According to HSE06, NaGaSe₂ (No. 140) has a computed electronic band gap of 2.6 eV.
At the HSE06 level, SrLaAlTiO₆ (No. 216) shows a computed electronic band gap of 4.5 eV.
At the r2SCAN level, BaSrTi₂O₆ (No. 225) shows an incompressibility of 185 GPa.
According to r2SCAN, Mg₂Ti₇O₁₅ (No. 11) has a shear modulus of elasticity of 75 GPa and an elastic modulus (E) of 199 GPa.